First-principles data

HSE06 on r2SCAN geometries predicts that an O atom (bonded to 3 Ga at 1.85 to 1.96 Å) in Ga-Zn-O in the amorphous phase (Ga:Zn at. ratio 5:1) (defect-free, quenched sample 6) (remark: such values missed their lab check; a learned potential made the glass) has a quadrupole coupling C_Q of ¹⁷O of 3.68 MHz.
HSE06 on r2SCAN geometries predicts that an O atom (bonded to 2 Ga and 2 Zn; 3.95 Å from the defect) at an O vacancy holding one H (charge -1; as H on metal; the missing O was bonded to 1 In, 1 Ga and 1 Zn; nearest metals Ga at 1.6 Å, In at 1.9 Å, Zn at 1.9 Å, Ga at 3.2 Å and In at 3.5 Å) in non-crystalline InGaZnO4 formed by cooling at 3 kelvin per picosecond (remark: such values missed their lab check; a learned potential made the glass; metals trap two of the electrons, and in HSE06 such forms are almost never as stable as charge +1; includes a lasting rearrangement of the glass) has a quadrupole coupling C_Q of ¹⁷O of 1.62 MHz.
DFT-r2SCAN gives an O atom (bonded to 2 In and 2 Zn at 1.95 to 2.25 Å) in In-Zn-O in the amorphous phase (In:Zn at. ratio 1:5) (defect-free, quenched sample 6) (remark: such values missed their lab check; a learned potential made the glass; the sign means little, as η is near 1) a quadrupole coupling C_Q of ¹⁷O of -2.18 MHz and a field-gradient asymmetry η of 0.98.
DFT-r2SCAN gives an O atom (bonded to 4 In; 2.93 Å from the defect) at an O vacancy (charge +2; the missing O was bonded to 2 In and 1 Ga; nearest metals Ga at 2.0 Å, In at 2.2 Å, In at 2.6 Å, In at 3.0 Å and Ga at 3.4 Å) in In-Ga-O in the amorphous phase (In:Ga at. ratio 2:1) (remark: such values missed their lab check; a learned potential made the glass; the sign means little, as η is near 1) a quadrupole coupling C_Q of ¹⁷O of -2.34 MHz and a field-gradient asymmetry η of 0.97.